First-principles data

Mn₂Fe₃ (space group C2/m)
functional: PBEsol
lattice constant a: 11.55 Å
lattice constant b: 3.906 Å
lattice constant c: 2.395 Å
density: 8.601 g/cm³
mean distance to the nearest neighbour: 2.386 Å
β of the conventional cell: 97.34 °

1T-zirconium(IV) telluride
functional: rVV10
lattice constant a: 4.015 Å
lattice constant c: 6.745 Å
lab value: a = 3.95 Å (CdI2 type)

Ca₂Pt₃PdAl₄ (space group P4̄m2)
functional: r2SCAN
lattice constant a: 4.311 Å
lattice constant c: 10.07 Å

MgNi₂Si₂ (space group I4/mmm)
functional: r2SCAN
lattice constant a: 3.809 Å
lattice constant c: 9.532 Å

NpS₂ (space group P4/nmm)
functional: PBEsol
lattice constant a: 3.854 Å
lattice constant c: 7.425 Å
density: 9.070 g/cm³
mean distance to the nearest neighbour: 2.751 Å
shortest distance between two atoms: 2.725 Å

chalcopyrite CuInSe2 (space group I-42d), Sb substituting for In, 10% Sb
functional: r2SCAN
lattice constant a: 5.820 Å
lattice constant c: 11.72 Å
mean distance from the doped site to its 4 nearest neighbours: 2.779 Å
change in volume per atom: 1.005 %

Ti₂B₃ (space group C2/c)
functional: r2SCAN
lattice constant a: 3.238 Å
lattice constant b: 19.00 Å
lattice constant c: 3.031 Å

HfZr₃P₄ (space group Pm3̄m)
functional: r2SCAN
lattice constant a: 5.275 Å

Zr2Se3Te (space group C2/m)
functional: r2SCAN+D3(BJ)
lattice constant a: 14.40 Å
lattice constant b: 3.839 Å
lattice constant c: 13.28 Å

YRuIn3 (space group Pm-3m), Co substituting for Ru, 1 in 6
functional: r2SCAN
lattice constant a: 6.823 Å
mean distance from the doped site to its 8 nearest neighbours: 2.815 Å
change in volume per atom: -0.439 %

HfSn₃S₇Se (space group R3m), substitutional Ga on the Sn site, 1 in 12
functional: r2SCAN
lattice constant a: 7.430 Å
lattice constant c: 18.00 Å
mean distance from the doped site to its 6 nearest neighbours: 2.520 Å
change in volume per atom: -1.041 %

Y₆Si₂SbTe₃ (space group P1̄)
functional: r2SCAN
lattice constant a: 4.280 Å
lattice constant b: 8.681 Å
lattice constant c: 9.663 Å

Sc₆P₂As₃Sb (space group C2/m)
functional: r2SCAN
lattice constant a: 16.91 Å
lattice constant b: 3.876 Å
lattice constant c: 7.794 Å

MnCo₂CuN (space group P2/m)
functional: r2SCAN
lattice constant a: 3.728 Å
lattice constant b: 3.728 Å
lattice constant c: 3.890 Å

Sc2GeS (space group R-3m)
functional: r2SCAN
lattice constant a: 3.784 Å
lattice constant c: 18.86 Å

Ag3Te2 (space group P2), Li substituting for Ag (10-fold site), 1 in 18
functional: r2SCAN
lattice constant a: 4.295 Å
lattice constant b: 6.675 Å
lattice constant c: 4.361 Å
mean distance from the doped site to its 10 nearest neighbours: 2.983 Å
change in volume per atom: -0.314 %